First-principles data

crystal; space group; system; method; remark; result; experimental value
MgGe3O4; P4mm; -; LDA; -; directional harmonic mean hole mass ⟨1/m_h*⟩⁻¹ 1.256 m0; -
Ge3SnZr2O9; #65; at 12 GPa; r2SCAN+rVV10; doubtful; directional harmonic mean hole mass ⟨1/m_h*⟩⁻¹ 1.426 m0; -
KYBiTaO6; #99; -; PBE+D3(BJ); -; directional harmonic mean hole mass ⟨1/m_h*⟩⁻¹ 1.103 m0; -
MgSn5O6; #8; +0.8% axial strain in the [010] direction; PBE; -; "directional harmonic mean hole mass ⟨1/m_h*⟩⁻¹ 1.090 m0; strain energy 0.471 meV/atom; uniaxial stress (tension positive) 1.205 GPa"; -
BaPbZr2O6; #25; -1.6% axial strain in the [001] direction; PBE; doubtful; directional harmonic mean hole mass ⟨1/m_h*⟩⁻¹ 1.633 m0; -
La3Ti2N3O4; #119; at 4 GPa; PBEsol; -; directional harmonic mean hole mass ⟨1/m_h*⟩⁻¹ 0.564 m0; -
tetragonal BiOBr; #129; -; r2SCAN+D3(BJ); -; directional harmonic mean hole mass ⟨1/m_h*⟩⁻¹ 0.987 m0; -
MgV2O6; #12; at 10 GPa; PBE; -; directional harmonic mean hole mass ⟨1/m_h*⟩⁻¹ 2.288 m0; -
high-temperature clinoenstatite (MgSiO3); #15; -0.5% (010) biaxial strain; PBE; doubtful; directional harmonic mean hole mass ⟨1/m_h*⟩⁻¹ 2.857 m0; -
HfZr2Si3C6; P31m; on the lattice of HfTi2Si3C6; PBE; doubtful; directional harmonic mean hole mass ⟨1/m_h*⟩⁻¹ 0.282 m0; -
BaSr2Sn3O9; #123; +3% (001) biaxial strain; PBE; doubtful; directional harmonic mean hole mass ⟨1/m_h*⟩⁻¹ 1.103 m0; -
AsI3; #148; at 1.5 GPa; r2SCAN+D3(BJ); doubtful; directional harmonic mean hole mass ⟨1/m_h*⟩⁻¹ 0.831 m0; -
HfGeO4; #65; -; LDA; -; directional harmonic mean hole mass ⟨1/m_h*⟩⁻¹ 1.716 m0; -
Li4ZrTiSi2O10; #99; biaxially strained by +2.4% in the (001) plane, cell otherwise fixed; LAK; -; "directional harmonic mean hole mass ⟨1/m_h*⟩⁻¹ 1.636 m0; strain energy 10.98 meV/atom; mean in-plane normal stress in the tension-positive convention 7.138 GPa"; -
CdZnSSe; #156; -; LDA; -; directional harmonic mean hole mass ⟨1/m_h*⟩⁻¹ 0.277 m0; -
ordered Sn0.5Si0.5O2; #3; -2% axial strain in the [010] direction; PBEsol; doubtful; directional harmonic mean hole mass ⟨1/m_h*⟩⁻¹ 5.968 m0; -
HfZrO4; Pmmn; -0.75% biaxial strain in the (001) plane; r²SCAN; doubtful; directional harmonic mean hole mass ⟨1/m_h*⟩⁻¹ 1.244 m0; -
LuAsO4; #141; -; PBEsol; -; directional harmonic mean hole mass ⟨1/m_h*⟩⁻¹ 2.622 m0; -
Li2Cu2NCl; #71; +0.5% (010) biaxial strain; r²SCAN; -; "directional harmonic mean hole mass ⟨1/m_h*⟩⁻¹ 1.509 m0; strain energy 0.154 meV/atom; mean in-plane normal stress in the tension-positive convention 0.301 GPa"; -
Al2PSb; R3m; -2% uniaxial strain along [0001]; PBE; -; "directional harmonic mean hole mass ⟨1/m_h*⟩⁻¹ 0.226 m0; strain energy 3.657 meV/atom; uniaxial stress (tension positive) -2.315 GPa"; -
ScInGa2O6; #146; -; r²SCAN; doubtful; directional harmonic mean hole mass ⟨1/m_h*⟩⁻¹ 1.950 m0; -
ordered Sc0.5Ga0.5N; #166; -; optB88-vdW; -; directional harmonic mean hole mass ⟨1/m_h*⟩⁻¹ 0.620 m0; -
Ti2N2O; Cmc21; -; r²SCAN; doubtful; directional harmonic mean hole mass ⟨1/m_h*⟩⁻¹ 2.034 m0; -
MoS2; -; sheet, +1% uniaxial strain along a shortest lattice vector; PBEsol; -; directional harmonic mean hole mass ⟨1/m_h*⟩⁻¹ 2.796 m0; -
Mg2CdO3; #71; biaxially strained by +3% in the (001) plane, cell otherwise fixed; PBEsol; -; "directional harmonic mean hole mass ⟨1/m_h*⟩⁻¹ 1.201 m0; strain energy 19.47 meV/atom; mean in-plane normal stress in the tension-positive convention 9.396 GPa"; -
33R-SiC; R3m; -1.6% uniaxial strain along [0001]; r²SCAN; -; "directional harmonic mean hole mass ⟨1/m_h*⟩⁻¹ 0.502 m0; strain energy 4.777 meV/atom; uniaxial stress (tension positive) -9.331 GPa"; unstrained SiC (alpha, wurtzite, P63mc): hole mass = 1 m_e (300 K)
hexagonal Y2O2S; -; -; PBE; -; directional harmonic mean hole mass ⟨1/m_h*⟩⁻¹ 1.041 m0; -
Y2GaAlP4; Cm; -; PBE; -; directional harmonic mean hole mass ⟨1/m_h*⟩⁻¹ 1.243 m0; -
Sn3GeO4; Cm; -; PBEsol; -; directional harmonic mean hole mass ⟨1/m_h*⟩⁻¹ 1.144 m0; -
Sc2Ge2S5; #164; -; GLLB-SC; -; directional harmonic mean hole mass ⟨1/m_h*⟩⁻¹ 0.438 m0; -
HfSiC2; #186; -0.8% (0001) biaxial strain; PBE; -; directional harmonic mean hole mass ⟨1/m_h*⟩⁻¹ 0.329 m0; -
Pb2BiNbO6; #38; constrained to the Ba2BiNbO6 lattice; r²SCAN; -; directional harmonic mean hole mass ⟨1/m_h*⟩⁻¹ 0.609 m0; -